compound	space group	case	functional	remark	result
diamond-cubic germanium	Fd-3m, cubic	substitutional Ga dopant neighboring a single vacancy, in its lowest form at each charge	hybrid DFT (HSE06)	the spin is unsure; a charge isn't stable at this strain	change in defect formation energy at -2% biaxial strain in the (001) plane, most favorable orientation, charge state -1, Fermi level at the VBM -331 meV
amorphous Ga-Zn oxide (Ga:Zn = 2:1)	-	O atom (bonded to 2 Ga and 1 Zn; 3.82 Å from the defect) at an O vacancy with two H 3.4 and 5.8 Å away (charge +2; as one H on metal and a hydroxyl; the missing O was bonded to 2 Ga and 1 Zn; the metals nearest to the vacant site are Ga at 1.7 Å, Ga at 2.0 Å, Zn at 2.2 Å, Ga at 3.3 Å and Zn at 3.4 Å)	HSE06 on r2SCAN geometries	such values missed their lab check; a learned potential made the glass; includes a lasting rearrangement of the glass	¹⁷O C_Q 5.43 MHz
a-In–Ga–Zn–O with cation ratio In:Ga:Zn = 4:2:3	-	O atom (bonded to 2 In and 2 Zn; 3.55 Å from the defect) at an O vacancy holding two H (charge 0; as two H on metals; the missing O was bonded to 1 In, 1 Ga and 2 Zn; nearest metals Ga at 1.6 Å, Zn at 1.9 Å, In at 2.5 Å, Zn at 2.7 Å and Zn at 3.4 Å)	HSE06 on r2SCAN geometries	such values missed their lab check; a learned potential made the glass	¹⁷O C_Q 2.13 MHz
a Si dangling bond (backed by three O) near the interface of SiO2 on Si0.5Ge0.5(001) strained to Si	-	3.6 Å into the amorphous SiO2 from interface 2, total charge 0, reaction: Si-F + H2O → Si-OH + HF	RPBE	one path at one site in one model; the products have a lower arrangement; not checked against measurements	final-state energy minus the summed energies of the separate neutral passivated site and gas-phase H2O molecule 1.10 eV
clean InP(110)	-	reaction H2O(g) → OH* + H* (dissociative adsorption; OH goes to the In atom and H to the P atom) at two top atoms that face each other across a trough (bare In and bare P), 1.47 nm² cell	rev-vdW-DF2//r2SCAN+rVV10	not checked against measurements	adsorption energy E_ads of the reactant (negative = exothermic) -0.85 eV; reaction energy ΔEr with respect to the isolated reactants -0.18 eV
out-diffusion of O at Si-terminated C49-TiSi2(021)	-	axes a < c < b, the most weakly bound atom of an adsorbed layer of 4.9 O atoms/nm² (4 per cell), with the others left on the surface, from its most stable site up to 2.37 Å deep to that on the surface	r2SCAN+rVV10 + harmonic transition-state theory on rescaled rev-vdW-DF2 geometries and vibrations	not checked against measurements; the real surface would probably be partly covered by its own adatoms	base-10 logarithm of the rate constant in s⁻¹ at 200 °C 9.9; base-10 logarithm of the rate constant in s⁻¹ at 300 °C 10.5; base-10 logarithm of the rate constant in s⁻¹ at 400 °C 10.9
Si0.5Ge0.5(100)-2×1 with 1 ML of H (one on every dimer atom)	-	Mg atom (in C5H5Mg; bonded to 5 C, and to Si of the surface) of the adsorbed product of the step Si-H* + MgCp2 → Si-Mg(C5H5)* + CpH, coverage 0.82 per nm²	HSE06 ΔSCF on r2SCAN+rVV10 geometries	its lab check passed, but had no case like this; one random arrangement of the alloy; its calibration, in a metal, may not carry over; the product may have lower forms	Mg 2p3/2 core-level binding energy (CLBE, from the surface's pre-adsorption vacuum level, aligned to one measured peak) 55.34 eV
β-Si3N4(0001) with 6.0 NH2 and 6.0 NH per nm²	-	etch step (*N)2TiF2 + HF(g) + H2O(g) → (*N)TiF3 + *NH + H2O(g) (HF breaking the Ti-N back bond, with H2O as the proton's relay; once the site has reacted with 1 HF; Ti in place of the reacting Si atom; the site also has a dative bond to *NH2), 1.50 nm² cell	r2SCAN+rVV10	a proton is already shared or passed in the adsorbed state	zero-point correction to the co-adsorption energy of both molecules before reaction 0.14 eV
surface reaction cyclo[CCHCH2CH2CHCHCH2CH](ads) → cyclo[CCH2CH2CHCCHCH2CH](ads) + H(ads) on Pt(111)	-	-	rev-vdW-DF2	this method missed its lab check	energy barrier for the surface reaction from the adsorbed initial state 0.48 eV
diamond(100)-(2×1), with one H on each dimer atom, after adsorbing 7.9 O per nm²	-	removal of one surface atom as CO(g), 1.01 nm² cell	r2SCAN+rVV10	not checked against measurements; an upper bound	minimum removal energy over the sites sampled, any ligands coming from the surface 4.42 eV
non-crystalline HfSiO4	-	reaction Si-O + CH3OH → Si-OCH3 + H-O of one molecule with one Si-O bond, at one 1.62 Å bond picked for a low transition state, with the attacked Si bonded to 4 O, and the leaving O to 1 Si and 2 Hf at angles of 93° and 171° to the bond	PBE0-D3(BJ) on r2SCAN+rVV10 geometries	barely checked against measurements; a learned potential made the glass; other bonds change too; probably about 0.2 eV too low, to judge by coupled cluster on molecules; the search is unsure in glasses with a metal; the highest of 2 saddles; includes the molecule's move from another atom, where it may react more easily; the attacked bond doesn't fully break; a higher saddle may lie on the way	barrier height from the molecule's lowest-energy configuration adjacent to the bond 1.33 eV
bare TiN(100)	-	surface Ti atom (bonded to 5 N, and to F and W of the adsorbate; 0.1 Å above the adsorbate-free surface's top heavy atom; one of 2 alike) beside the adsorbed product of the step WF5* → WF4* + F* (earlier: WF6 dissociates at its bond to F), coverage 0.86 per nm²	PBEsol ΔSCF on r2SCAN+rVV10 geometries	its lab check passed, but had no case like this; its calibration, in a metal, may not carry over; the product may have lower forms	Ti 2p3/2 binding energy (referenced to the Fermi level, calibrated to one measured line) 454.76 eV
HZO (HfZrO4)	Pc, monoclinic	Sr-for-Hf substitution neighboring a Sr-for-Hf substitution, an ordered alloy, in its lowest form at each charge	hybrid DFT (HSE06)	not checked against measurements	minimum principal component of the elastic dipole tensor, charge state -2, Fermi level at the valence band maximum (positive for expansion) 29.2 eV; intermediate principal value of the force dipole tensor (elastic dipole, positive for dilation of the crystal) in the -2 charge state, EF at the valence band top 39.1 eV; P1 in the -2 charge state for EF = Ev (elastic dipole principal values ordered P1 ≥ P2 ≥ P3, positive for dilatation of the crystal) 43.1 eV
unsupported 6-cation-layer Hf0.5Zr0.5O2 (101) slab cleaved from the tetragonal P42/nmc phase	-	indexed on a 3.6 × 3.6 × 5.2 Å cell, Hf and Zr in alternate planes, with 2 H2O taken up on each face, doped with 2 Y for Hf and 1 O vacancy per 45 Å² cell, dopants in the middle layers	r2SCAN on r2SCAN+rVV10 geometries	not checked against measurements	energy to dissolve bixbyite Y2O3 in the host and precipitate monoclinic HfO2 -0.265 eV per Y
amorphous oxide of Ga and Zn in the atomic ratio 5:1	-	Ga atom (bonded to 4 O; to 5 O without the defect; 2.86 Å from the defect) at interstitial H (charge +1; as a hydroxyl; nearest metals Ga at 2.4 Å, Ga at 2.4 Å, Ga at 2.4 Å, Ga at 2.5 Å and Ga at 2.9 Å)	DFT (r2SCAN)	not checked against measurements; a learned potential made the glass; without the cell's charged background, about 0.2 eV higher per unit of positive charge; with the core hole its sign may differ	initial-state contribution to the Ga 1s binding energy shift from the average over Ga atoms in the defect-free film 0.43 eV; initial-state Ga 1s core-level binding energy shift relative to the same atom in the defect-free structure 0.34 eV
monoclinic IGZO (InGaZnO4)	P2/m, monoclinic	N-for-O substitution neighboring a Zn monovacancy, with its cations ordered, on the O site with 2 Ga + 2 Zn neighbours at a mean 2.03 Å, net spin 0 μB at charge -1 and 1 μB at charge -2, in a metastable form at charge -1	DFT (r2SCAN)	one charge is never the lowest (negative U); a lower electronic state was found	generalised configuration coordinate offset ΔQ between the -1 and -2 charge states 1.56 amu^½ Å; largest shift in atomic position between the relaxed -1 and -2 charge states 0.09 Å